compound  case  theory  remark  result
oxygen vacancy with incorporated hydrogen near the interface between amorphous La$_2$O$_3$ and the amorphous SiO$_2$ beneath it  0.5 Å from interface 1 on the amorphous La$_2$O$_3$ side  TASK  one site in one model; a metastable level in HSE06; the glass itself may hold the carrier; the passivant doesn't stay bonded at the defect; includes a wider rearrangement of the stack; an unsure charge correction; the same calculation in HSE06 missed its lab check  transition level above valence band of amorphous La2O3 (+2/+1) 0.83 eV
B1 CaO with 4 substitutional Be on the Ca sublattice per 16-formula-unit supercell  one SQS supercell relaxed to zero stress, P1 symmetry, a$_{pc}$ ≤ b$_{pc}$ ≤ c$_{pc}$, monodomain, fixed-strain response at T = 0 K  LDA  the same calculation in r2SCAN+rVV10 missed its lab check  mean static permittivity 11.1; static permittivity along a 10.3; static permittivity along b 11.5; static permittivity along c 11.5
2×1 reconstructed Si$_{0.5}$Ge$_{0.5}$(100) surface, each dimer atom bearing one H, with Cl substituted for H at a density of 0.8 per square nanometre  recoil ejection of Cl from the surface, 1.22 nm² slab at 0 K, outermost Cl launched along the outward normal, 1 bond to substrate Si  r²SCAN  -  length of its Cl-Si bond to the surface (before the kick) 2.08 Å; Bader charge of the kicked Cl (before the kick) -0.76 e
gallium zinc oxide (amorphous, 2 Ga per 1 Zn)  O atom (neighbours Ga at 1.91 Å (which has 3 O), Zn at 1.94 Å (4 O), Zn at 2.11 Å (4 O), Zn at 2.13 Å (4 O); 2.37 Å from the defect) at an O vacancy (charge 0; the missing O was bonded to 2 Ga and 1 Zn; nearest metals Ga at 1.4 Å, Ga at 1.5 Å, Zn at 2.1 Å, Zn at 3.1 Å and Ga at 3.1 Å), convolved with a 1 eV broadening function, energies calibrated on the observed peak of ZnO  r²SCAN with half a core hole  such values missed their lab check; a learned potential made the glass  onset of the O K-edge absorption (where the cross-section reaches 0.25 Mb) 531.91 eV; centroid of the O K-edge absorption (over 528 to 548 eV) 538.85 eV; peak energy of the O K-edge absorption (1st of 2 peaks) 535.8 eV; peak energy of the O K-edge absorption (2nd of 2 peaks) 545.9 eV